Si–F bond scission via acid hydrolysis with H3O⁺(aq) in the post-halogen-etch silicon model cluster SiH2(SiH3)–F, 3 additional explicit water molecules, 1 M etchant, associative mechanism by DLPNO-CCSD(T)/CBS//B3LYP-D4 plus ωB97M-V/SMD solvation (remark: this method missed its lab check; probably too high, as the hydronium must stay beside the bond) => Gibbs energy barrier at 25 °C (largest rise from the reactants or any minimum reached first) 82.2 kJ/mol, log10 of the Eyring rate per bond in s⁻¹ (25 °C, 1 mol/L of etchant) -1.6